Computed values

We ran DFT-PBEsol on HfTiW$_{4}$ [F$\bar{4}$3m, #216] and found that its modulus of rigidity is 95 GPa and its modulus of elasticity is 251 GPa.

When Tm$_{2}$GeS [R$\bar{3}$m, #166] is calculated with DFT (r2SCAN), the modulus of rigidity is 51 GPa and the modulus of elasticity is 126 GPa.

We ran r2SCAN+U on Ba$_{8}$InCr$_{7}$F$_{40}$ [P1, #1] and found that its modulus of rigidity is 24 GPa and its modulus of elasticity is 63 GPa.

We ran r2SCAN+U on Mg$_{7}$CrMo$_{16}$O$_{32}$ [I222, #23] and found that its modulus of rigidity is 42 GPa and its modulus of elasticity is 117 GPa.

We ran DFT-PBEsol on CoGaGe$_{2}$ [Cmcm, #63] and found that its modulus of rigidity is 51 GPa and its modulus of elasticity is 134 GPa.

When Bi2(SeO3)2(SeO4) [C2/c] is calculated with DFT (r2SCAN), the modulus of rigidity is 22 GPa and the modulus of elasticity is 55 GPa.

We ran DFT (r2SCAN) on Cu$_{2}$HgSiSe$_{3}$S [Cm, #8] and found that its modulus of rigidity is 27 GPa and its modulus of elasticity is 71 GPa.

We ran DFT (r2SCAN) on BaBi4O9 [Cmc21] and found that its modulus of rigidity is 44 GPa and its modulus of elasticity is 104 GPa.

When C$_{6}$O$_{3}$N$_{6}$ [P2$_{1}$, #4] is calculated with r2SCAN+rVV10, the modulus of rigidity is 4 GPa and the modulus of elasticity is 10 GPa.

When Li$_{2}$TiN$_{2}$ [P$\bar{3}$m1, #164] is calculated with DFT (r2SCAN), the modulus of rigidity is 127 GPa and the modulus of elasticity is 291 GPa.

When Zr$_{3}$AlO [Cmcm, #63] is calculated with DFT (r2SCAN), the modulus of rigidity is 82 GPa and the modulus of elasticity is 207 GPa.

We ran DFT (r2SCAN) on Cu$_{2}$MgSnSe$_{4}$ [Pmn2$_{1}$, #31] and found that its modulus of rigidity is 22 GPa and its modulus of elasticity is 58 GPa.

We ran r2SCAN+rVV10 on In$_{4}$AsTe$_{3}$ [I4/mmm, #139] and found that its modulus of rigidity is 24 GPa and its modulus of elasticity is 62 GPa.

When rock-salt CrN [Fm-3m] is calculated with DFT (r2SCAN), the modulus of rigidity is 194 GPa and the modulus of elasticity is 468 GPa. Experiment gives it a Young's modulus of 400 GPa (B1-NaCl).

We ran r2SCAN+D4 on HgC$_{4}$N$_{2}$H$_{14}$Cl$_{4}$ [P2$_{1}$/c, #14] and found that its modulus of rigidity is 7 GPa and its modulus of elasticity is 20 GPa.

We ran DFT (r2SCAN) on Sc3Sb2Se [Immm] and found that its modulus of rigidity is 46 GPa and its modulus of elasticity is 115 GPa.